DFT results

Ba2Au4ZnGe3 (space group P-4m2, no. 115) by DFT-LDA => density of states within about 0.4 eV of the Fermi energy 0.444 states/eV per atom
TiMo2NbC4 (space group P-1, no. 2) by HLE17 => density of states within about 0.4 eV of the Fermi energy 0.358 states/eV per atom
NbW3CN3 (space group P-6m2, no. 187), Mo dopant on a W site (Mo(W)), 1-in-9 replacement by DFT (PBEsol) => density of states within about 0.4 eV of the Fermi energy 0.347 states/eV per atom
NbCo2Cu (space group Fm-3m, no. 225), Au dopant on a Cu site (Au(Cu)), 1-in-8 replacement by vdW-DF-cx => density of states within about 0.4 eV of the Fermi energy 0.633 states/eV per atom
Mg3Au2In2Ge2 (space group Cm, no. 8) by HSE06 hybrid DFT => density of states within about 0.4 eV of the Fermi energy 0.260 states/eV per atom
V3GaN (space group Cmcm, no. 63) by r2SCAN meta-GGA => density of states within about 0.4 eV of the Fermi energy 0.722 states/eV per atom
AgSb3 (space group R-3m, no. 166), neutral Ag vacancy defect (Vac(Ag)), 52-atom supercell by HSE06 hybrid DFT => density of states within about 0.4 eV of the Fermi energy 0.435 states/eV per atom
NbTi2Mo2S10 (space group Cm, no. 8), neutral S vacancy defect (Vac(S)) (site 4 of 10), 30-atom supercell by vdW-DF-cx => density of states within about 0.4 eV of the Fermi energy 0.475 states/eV per atom